DFT results

With r2SCAN on HSE06 geometries, we obtain for B on N's site next to B on N's site in h-BN [P63/mmc] (at the measured lattice, charge +1, spin 1/2, about Cs symmetry, nucleus: B with 3 N at 1.40 to 1.43 Å, 3.83 Å from the atom with the most spin) (remark: in a test radical the isotropic part was over 25% off the all-electron value) an isotropic ¹¹B hyperfine coupling a of -4.78 MHz and an axial ¹¹B hyperfine coupling b (A∥ = a + 2b) of 0.67 MHz.